Computed values

- adsorbed CH3CHI on Ru(0001) with preadsorbed CO at 9.8 per nm², slab area 1.02 × 10⁻¹⁴ cm² per cell: rev-vdW-DF2 (remark: an adsorbed state may be short-lived) q_Bader(ads) 0.12 e, adsorbate-induced work function change -0.66 eV, maximum harmonic vibrational wavenumber of the adsorbate 3073 cm-1